- non-crystalline InGaZnO4 formed by cooling at 270 kelvin per picosecond, O atom (bonded to 1 In, 1 Ga and 1 Zn at 1.83 to 2.16 Å), defect-free quenched configuration #4: LAK on r2SCAN geometries (remark: such values missed their lab check; a learned potential made the glass; the sign means little, as η is near 1) ¹⁷O C_Q -4.36 MHz